Compound, Space group, System, Theory, Remark, Result
wurtzite-type GaN with boron substituted on 6.25% of the cation sites, -, "stress-free, one quasi-random Ga45B3N48 cell", r²SCAN+rVV10, -, average Bader charge per Ga atom 1.66 e; average Bader charge per B atom 2.21 e; average Bader charge per N atom -1.70 e
monoclinic ZrO2, P2_1/c, "O-O pair (O_i–O_i), charge +1, spin 1/2, about C1 symmetry, nucleus: Zr with 8 O at 2.10 to 2.28 Å, 2.22 Å from the atom with the most spin", r²SCAN on HSE06 geometries, the isotropic part lacks core polarization; in a test radical the isotropic part was over 25% off the all-electron value, axial hyperfine parameter b of ⁹¹Zr (defined by A∥ = a + 2b) -0.32 MHz
O vacancy at the 180° domain wall on (010) in polar orthorhombic (Pca2₁) Hf0.5Zr0.5O2, -, "with the tetragonal pattern kept and the polar layers in register, cations ordered in planes that alternate along c, charge +2, defect at (0.25, 0.25, 0.25) of the non-polar parent's cell, 4-fold O site, one defect per 53 Å² of wall, wall moving with oxygen staying in its cation tetrahedron", PBEsol on r²SCAN+rVV10 geometries, not checked against measurements, energy barrier for moving the defect-free domain wall over the same wall area 0.127 eV
a-HfO2/a-In3GaZn2O8 interface with a nearby oxygen vacancy, -, "2.9 Å into the amorphous In3GaZn2O8 from interface 1, total charge 0, reaction: the O vacancy + H2 → 2 H on its cations", HISS + transition-state theory with a kT/h prefactor, one path at one site in one model; the reactants have a lower arrangement; not checked against measurements, "log10(k_forward [s⁻¹]), ZPE included, at 125 °C -0.3; log10(k_forward [s⁻¹]), ZPE included, at 400 °C 5.3"
"initially bare amorphous InGaZnO4, after replacing 7.7 O per nm² by 2 F each", -, "removal of one surface atom as InF3(g), 1.16 nm² cell", r²SCAN+rVV10, "not checked against measurements; a rebuilt layer, which a real surface needn't reach; an upper bound; one patch of a glass that a learned potential made", "E_removal (easiest site found, any ligands from the surface) 5.56 eV"
"SiO2 (amorphous, ordinary density, from bond switching)", -, "reaction Si-O + HF → Si-F + H-O of one molecule with one Si-O bond, at one 1.62 Å bond picked for a low transition state, with the attacked Si bonded to 4 O, and the leaving O to 2 Si at an angle of 122° to the bond", PBE0-D3(BJ) on r²SCAN+rVV10 geometries, "barely checked against measurements; the glass is a bond-switching model; probably about 0.2 eV too low, to judge by coupled cluster on molecules; the attacked bond doesn't fully break", E(TS) − E(free molecule) − E(empty glass) 0.27 eV; energy barrier relative to the most stable pre-reaction complex at the bond 0.65 eV
the gas-phase dissociation GaMe(OSiH3) → GaMe + SiH3O, -, -, CCSD(T)//ωB97X-D3(BJ), not checked against measurements, bond dissociation energy D_0 3.20 eV
"antipolar orthorhombic (Pbca) ZrO2 with Al on 6.25% of the cation sites, compensating vacancies on 1.56% of the O sites and uncompensated vacancies on 1.56% of the O sites", -, "stress-free, one quasi-random Zr30Al2O62 cell", DFT (LDA), not checked against measurements, relative energy with respect to the ferroelectric Pca2_1 phase 17.1 meV per formula unit
"Si-doped m-ZrO2 (P21/c), 6.25 cat% Si", -, "clamped to the polar phase's (001) plane at -2% biaxial strain, in its own lowest orientation, one quasi-random Zr30Si2O64 cell", DFT (LDA), not checked against measurements; the monoclinic phase is strongly distorted, total energy difference with respect to the Pca2_1 ferroelectric film -24.4 meV per formula unit
fluorite CaF2, -, S at the F position, DD-RSH-CAM, an unsure finite-size correction; the carriers may be the host's own; a charge may not be stable; the host's gap may be too wide; this method missed its lab check, transition level ε(+3/+5) measured from the VBM 3.98 eV; transition level ε(+3/+5) measured down from the CBM 9.36 eV
In-As bond oxidation in an aqueous medium with H2O2 as the oxidizing agent (InAs represented by an InCl2(H2O)-AsH2 cluster), -, "3 further explicit waters, etchant at 1 mol/L, an alternative to the lowest path found, multistep oxidation", ωB97M-V/SMD//B3LYP-D4, "this method missed its lab check; rough, as a constrained structure stands in for a saddle; probably too high, as this functional overestimates saddles with a long O-O bond; the metal has fewer neighbors than in many solids, so may react far more easily than its film; the metal may hold too few waters; ωB97M-V's barriers on metals are below measured ones", "effective activation Gibbs energy at 25 °C (maximum rise above the lowest preceding minimum, reactants included) 126.4 kJ mol⁻¹"
β-Si3N4, -, "Rh at the Si position, net spin 2 μB at charge -1 and 3 μB at charge -2", HISS, such values missed their lab check, classical (Franck-Condon) emission energy for radiative electron capture at charge -1 2.15 eV; vertical photoionisation energy for electron release from charge state -2 3.94 eV; vertical emission energy for recombination of a valence band hole with the defect in charge state -2 2.69 eV; vertical absorption energy for exciting a valence band electron to the defect at charge -1 4.48 eV
amorphous In-Ga-Zn oxide (In:Ga:Zn = 2:1:2), -, "In atom (bonded to 5 O; 3.31 Å from the defect) at interstitial H (charge -1; as H on metal; nearest metals Zn at 1.8 Å, In at 1.9 Å, Zn at 2.4 Å, In at 3.3 Å and Zn at 3.4 Å)", LAK on r²SCAN geometries, "such values missed their lab check, which had only other elements; a learned potential made the glass; usually not the lowest form at this charge", ¹¹⁵In quadrupolar coupling constant C_Q 359 MHz
gas-phase reaction AlH2I → AlH + HI, -, -, CCSD(T)//ωB97M-V, the same calculation in ωB97M-V missed its lab check on main-group barriers; the saddle lies below the separated products, activation enthalpy at 298 K (one step) 252.2 kJ mol⁻¹
the aqueous equilibrium [WO2(OH)2(H2O)2] + C2H5NO2 ⇌ [WO2(C2H4NO2)(OH)(H2O)] + 2 H2O, -, "ligand, in any protonation state: glycinate", DLPNO-CCSD(T)/CBS//B3LYP-D4 plus ωB97M-V/SMD solvation with no outer waters, "not checked against measurements, and ωB97M-V/SMD's mean absolute error on binding constants is 8.1 log units", logarithm of the equilibrium constant (log_10 K) at 25 °C 5.3
Ru(CO)3(NH3)⁻ formation from gaseous Ru(CO)4(NH3) by electron-induced dipolar dissociation with loss of CO⁺, -, -, ωB97M-V//ωB97X-D3(BJ), not checked against measurements, thermodynamic threshold energy at 0 K 14.81 eV
amorphous Al2O3 with 7.2 OH per 100 Å² of surface, -, "tetrakis(dimethylamido)hafnium adsorbed on a full inhibitor layer of butylphosphonic acid (bound by BuPO3H2 + OH* → PC4H10O3* + H2O; 5.4 per nm²), 1.11 nm² cell", r²SCAN+rVV10, not checked against measurements; one patch of a glass that a learned potential made; the reference layer relaxed to a lower form; the slab has a lower form, molecular adsorption energy (negative if bound) -0.67 eV
CsCl-type RuAl(110) / about 10 Å of melt-quenched W2C / CsCl-type RuAl(110) junction, -, "the lowest in energy of 3 small samples, listed from the bottom up, close-packed rows parallel", PBEsol + Landauer transport, the same calculation in r2SCAN missed its lab check on sharp joins of pure metals; a learned potential made the glass, Sharvin-corrected specific resistance 3.37 fΩ m²; electron reflection coefficient R (mean) 82.1 %; Landauer–Büttiker conductance per unit area 0.2437 ×10¹⁵ S/m²
amorphous HfO2 with 6.7 OH per nm², -, "(cyclopentadienyl)tris(dimethylamido)hafnium adsorbed on a full inhibitor layer of ethanethiol (bound by EtSH + OH* → C2H5S* + H2O; 3.3 per nm²), less one molecule per cell,, 1.19 nm² cell", optB88-vdW//r²SCAN+rVV10, not checked against measurements; one patch of a glass that a learned potential made, molecular adsorption energy (negative if bound) -1.50 eV
the gas-phase reaction InMe2(NiPr2) → InMe2(NHiPr) + propene, -, -, ωB97M-V//PBE0-D3(BJ), not checked against measurements, "enthalpy of activation at 298 K (one step) 269.6 kJ mol⁻¹; ΔG‡ (298 K, 1 bar), one step 270 kJ mol⁻¹; ΔG‡ (500 K, 1 bar), one step 269 kJ mol⁻¹; ΔG‡ (700 K, 1 bar), one step 269 kJ mol⁻¹"
NiSi2, Fm-3m, "free-standing 0.31 nm thick (111) film, 3 atomic layers, both faces Si-terminated and cut 0.78 Å above the next Ni layer, 300 K, current along [1-21]", DFT (r2SCAN), not checked against measurements, Sharvin conductance per unit width 4.10 G₀/nm; ballistic conductance per unit cross-sectional area 1.02 ×10¹⁵ S/m²; per-area ballistic conductance ratio (G/A)/(G/A)_bulk 1.79; conductivity normalised by its bulk value at the same constant τ 1.80
wurtzite-type Al0.75Sc0.25N with gallium substituted on 16.7% of the cation sites, -, "(0001) film at -3% biaxial strain, one quasi-random Al28Sc12Ga8N48 cell", r²SCAN+rVV10, -, average effective coordination number of N 3.8; mean N bond length 1.915 angstrom
gaseous MoO2I⁻, -, "triplet, anion of: iododioxomolybdenum", PBE0-D3(BJ)//ωB97X-D3(BJ), "the singlet is spin-contaminated, so the true gap may differ much", singlet–triplet electronic energy gap (E_S − E_T) 0.19 eV
a-In-Ga-O (cation ratio In:Ga = 1:1), -, "O atom (bonded to 2 In and 1 Ga; 2.68 Å from the defect) at interstitial H (charge -1; as a hydroxyl; nearest metals Ga at 2.4 Å, Ga at 2.5 Å, In at 2.7 Å, In at 2.7 Å and Ga at 2.7 Å)", DFT (r2SCAN), "such values missed their lab check; a learned potential made the glass; metals trap two of the electrons, and in HSE06 such forms are almost never as stable as charge +1; includes a lasting rearrangement of the glass", C_Q(¹⁷O) 4.46 MHz; asymmetry parameter η of the electric field gradient tensor 0.32